Calculated properties

Formula & Symmetry & Case & Theory & Remark & Formation energy [eV] \\
\hline
GeSe & Cm & neutral interstitial Cu atom, Ge-rich case, periodic cell with 30 atoms & HSE06 hybrid DFT & doubtful: it includes the strain energy of another functional's geometry & 0.92 \\